DFT results

| crystal | method | remark | log10 rate constant (cm3 molecule-1 s-1, 100 °C, high-P limit) | log10 rate constant (cm3 molecule-1 s-1, 200 °C, high-P limit) | log10 rate constant (cm3 molecule-1 s-1, 300 °C, high-P limit) | log10 rate constant (cm3 molecule-1 s-1, 400 °C, high-P limit) |
|---|---|---|---|---|---|---|
| oxidative addition reaction Rh(CH2CHCH2)(CO)2 + N2H4 → Rh(CH2CHCH2)(NH2)2(CO)2 in the gas phase | transition-state theory with Eckart tunneling on PW6B95-D3(BJ)//ωB97X-D3(BJ) | the same calculation in ωB97M-V missed its lab check on rates; spin-contaminated; may be far slower at low pressure | -42.2 | -36.3 | -32.4 | -29.6 |